Calculated properties

According to r²SCAN, ilmenite NaSbO3 in R-3 has a theoretical density of 4.94 g/cc, an energy relative to the most stable decomposition products of -86 meV/atom and an atomization energy per atom of 4.22 eV atom⁻¹. As measured, it has a density of 4.82 g/cm³ (brizziite, specific gravity).
At the r²SCAN level, Li11Sm2Rh3 in P4/mmm shows a theoretical density of 3.65 g/cc, an energy relative to the most stable decomposition products of 36 meV/atom and a density of states at the Fermi energy of 0.42 per eV per atom.